## Ba2Si (Pnma), (210) surface
r2SCAN meta-GGA results
surface energy: 0.55 J/m2

## SrFeTeO₆ (C2)
r²SCAN+rVV10 results
largest atomic moment: 3.11 μB
magnetisation: 0.00 T
lead of parallel spins over the best other order: -5 meV per magnetic atom

## YZrRu₂ (P4/mmm)
DFT (PBEsol) results
bulk modulus: 159 GPa

## ScPt₂Si(1 1 0) (Pnma)
the study of adsorption in HSE06+D4 (starting from r²SCAN's structures) results
adsorption energy of H by HSE06+D4: -0.88 eV
adsorption energy of CO by HSE06+D4: -1.87 eV
adsorption energy of H less that of CO by HSE06+D4: 0.99 eV

## Sr₂Bi₂S₅ (P-3m1), neutral sulfur monovacancy, S-rich
r²SCAN+rVV10 results
formation energy: 2.06 eV

## Cu₁₆Cd₈Sn₇RuTe₁₆S₁₆ (Fmm2)
r²SCAN+rVV10 results
bulk modulus: 62 GPa

## VPt₈ (I4/mmm)
r²SCAN+rVV10 results
elongation of the equilibrium shape: 1.1
flatness of the equilibrium shape: 1
share of the equilibrium shape on its main form of face: 50 %
mean surface energy of the equilibrium shape: 2.31 J/m²
formation energy of a 5 nm particle: -0.022 eV per atom
sphericity of the equilibrium shape: 0.94

## Mg7NbBe8Si16P32 (I-4)
HSE06 hybrid DFT results
calculated band gap: 0.26 eV

## ZnH₂C₄O₄ (C2/c), silver on the zinc site
r²SCAN, against HSE06's band edges results
defect's donor level, below the conduction-band bottom: 3.89 eV
defect's acceptor level, above the valence-band top: 2.58 eV
defect's deepest level, from the nearer band edge: 2.11 eV
peak of the defect's emission: 1.87 eV
defect's classical barrier to capture: 1.24 eV

## SiTeS (P2₁/c)
DD-RSH-CAM results
calculated band gap by DD-RSH-CAM: 3.11 eV

## lead metaniobate (Pnma)
HSE06 hybrid DFT results
calculated least direct gap: 3.56 eV

## Ca3SnSi2O9 (P21/c)
HSE06 hybrid DFT results
volume: 12.9 Å³/atom